tetragonal Ba2 Mg1 Pd4 Sn3 in P-4m2 | r2SCAN | electronic DOS at the Fermi energy 0.60 per eV per atom
tetragonal B2 Co1 Ru1 Y1 in I-4m2 | r2SCAN | electronic DOS at the Fermi energy 0.20 per eV per atom
orthorhombic S4 Sc1 Y3 in Cmmm | r2SCAN | electronic DOS at the Fermi energy 0.46 per eV per atom
cubic Ba1 Ga3 Ru1 in Pm-3m | r2SCAN | electronic DOS at the Fermi energy 0.56 per eV per atom
tetragonal Al2 Fe1 Pd1 in P4/mmm | r2SCAN | electronic DOS at the Fermi energy 0.25 per eV per atom
monoclinic S2 V1 in C2/m | r2SCAN+rVV10 | electronic DOS at the Fermi energy 0.15 per eV per atom
La2Fe12P7 in Pm | r2SCAN | electronic DOS at the Fermi energy 0.47 per eV per atom
tetragonal Co2 Pt1 Ti1 in P4/mmm | r2SCAN | electronic DOS at the Fermi energy 0.56 per eV per atom
tetragonal Al3 Mo4 in I4/mmm | r2SCAN | electronic DOS at the Fermi energy 0.49 per eV per atom
SmCoSb3 in Pbcm | r2SCAN | electronic DOS at the Fermi energy 0.43 per eV per atom
tetragonal Au1 Pd1 Pt1 Sc1 in I-4m2 | r2SCAN | electronic DOS at the Fermi energy 0.30 per eV per atom
Th2Ni17-type Lu2Co17 | r2SCAN | electronic DOS at the Fermi energy 0.86 per eV per atom
Y6As2Te3S in C2/m | r2SCAN+rVV10 | electronic DOS at the Fermi energy 0.33 per eV per atom
hexagonal Ge2 La3 Pd1 Sn3 in P-62m | r2SCAN | electronic DOS at the Fermi energy 0.48 per eV per atom
orthorhombic Ba7 F23 Mn8 O10 V2 in Cmmm | r2SCAN+U | electronic DOS at the Fermi energy 0.069 per eV per atom
rhombohedral Bi2 C1 Zr2 in R-3m | r2SCAN+rVV10 | electronic DOS at the Fermi energy 0.32 per eV per atom
tetragonal La1 Sn1 Yb1 in I4/mmm | r2SCAN | electronic DOS at the Fermi energy 0.38 per eV per atom
cubic Rh2 Sn1 Y1 in Fm-3m | r2SCAN | electronic DOS at the Fermi energy 0.49 per eV per atom
MoIrZn2 in P4mm | r2SCAN | electronic DOS at the Fermi energy 0.36 per eV per atom
BaSrZn4 in Imm2 | r2SCAN | electronic DOS at the Fermi energy 0.52 per eV per atom
tetragonal La2 Mn1 Pt4 Sn3 in P-4m2 | r2SCAN | electronic DOS at the Fermi energy 0.49 per eV per atom
orthorhombic Ag1 Pd1 Zn5 in Imma | r2SCAN | electronic DOS at the Fermi energy 0.28 per eV per atom
orthorhombic Ge4 Rh4 Zr3 in Immm | r2SCAN | electronic DOS at the Fermi energy 0.52 per eV per atom
cubic Sc6 Se8 Ti1 in Fm-3m | r2SCAN | electronic DOS at the Fermi energy 0.40 per eV per atom